formula; space group; system; method; remark; result
ZnAl2GeAs4; Cmc21; start: r²SCAN; GW (G0W0@r2SCAN); -; computed energy gap 1.04 eV
strontium zinc aluminum fluoride (SrZnAlF7); C2/c; -; DFT-r2SCAN; -; "density 4.50 g/cc; formation energy with respect to competing phases 21 meV/atom; atomisation energy per atom 4.90 eV atom⁻¹"
RbHf7Nb2N10; R-3m; -; DFT-r2SCAN; -; bulk modulus B0 222 GPa
lithium lanthanum nitride (Li3LaN2); P-3m1; (0001) surface plane; DFT-r2SCAN; perhaps lowered by a distortion; surface energy σ 0.45 J m⁻²